{"compound": "indium gallium zinc oxide InGaZnO4", "space_group": "P2/m, monoclinic", "system": "(F_i + H_i) complex, ordered cations, spin moment of 1 μB in the +1 charge state and 0 μB in the 0 charge state", "method": "DD-r²SCAN", "remark": "the same atoms are lower as another defect; such values missed their lab check", "vertical emission energy for radiative capture of an electron by the defect in charge state +1 [eV]": 1.45, "Franck-Condon photoionization energy for hole release from charge +1 [eV]": 2.64}
{"compound": "α-cristobalite SiO2(101) at a single-silanol coverage of 4.9 groups/nm²", "system": "etch step (*O)2(*S)SiF + HCl(g) → (*O)2SiClF + *SH (HCl breaking the Si-S back bond; S in place of one of the site's O neighbours), simulation cell of 1.63 nm²", "method": "r²SCAN+rVV10", "remark": "this method missed its lab check on barriers", "activation barrier relative to the adsorbed reactants [eV]": 1.25, "transition-state energy minus the sum of the isolated reactant energies [eV]": 0.94, "reverse barrier [eV]": 0.36, "overall E_a (max. rise from any state to a later state) [eV]": 1.25}
{"compound": "baddeleyite-type HfO2", "system": "(Si_Hf + V_Hf) complex, charge -3, spin 1/2, about C1 symmetry, nucleus: Hf with 7 O at 2.02 to 2.26 Å, 3.65 Å from the atom with the most spin", "method": "DFT-HSE06", "remark": "the isotropic part lacks core polarization", "¹⁷⁷Hf principal hyperfine coupling constant (smallest in magnitude) [MHz]": -1.59, "intermediate-magnitude principal value of the ¹⁷⁷Hf hyperfine tensor [MHz]": -1.80, "¹⁷⁷Hf A-tensor eigenvalue of largest magnitude [MHz]": -1.84}
{"compound": "Si(100)-(2×1), with one H on each dimer atom", "system": "Cl atom (bonded to Zr; one of 4 alike) of intact adsorbed ZrCl4, coverage 0.85 per nm²", "method": "PBEsol ΔSCF on r²SCAN+rVV10 geometries", "remark": "its lab check passed, but had no case like this", "Cl 2p3/2 BE (vs. E_vac of the adsorbate-free surface, one-point calibration to experiment) [eV]": 204.22}